First-principles data

## La$_{2}$YFeRu$_{2}$Si$_{6}$ (C2)
LDA results
remark: doubtful: it includes the strain energy of another functional's geometry
La$_{2}$YFe$_{3}$Si$_{6}$–La$_{2}$YRu$_{3}$Si$_{6}$ mixing energy (C2/m endmembers as reference): -1.794 meV atom⁻¹